First-principles data

When Bi8SiF6 [#1] is calculated with DFT-HSE06, the theoretical smallest valence-to-conduction band separation at the same k-point is 0.81 eV.
When TaRuSb [F-43m] is calculated with DFT-r2SCAN, the shear modulus G is 78 GPa and the E is 206 GPa.
When PtSn3Se4S4 [P-3m1] (temperature: 300) is calculated with Boltzmann equation in r2SCAN+rVV10, the directionally averaged lattice thermal conductivity κL at 300 K from the r2SCAN phonon BTE is 12.55 W/(m·K), the lattice contribution to the thermal conductivity along the least conducting axis at 300 K, calculated by solving the BTE with the r²SCAN functional is 0.56 W/(m·K), the κ_lat anisotropy (most conductive over least conductive direction) at T = 300 K in r2SCAN with a dispersion correction is 33.0, the mean relative phonon linewidth at 300 K (dispersion-corrected r2SCAN) is 1.5 % and the off-diagonal share of the lattice thermal conductivity at 300 K from r2SCAN Boltzmann transport is 0.98 %.
We ran HSE06+D3 on CdZnS2 [#160] and found that its theoretical band gap is 2.5 eV.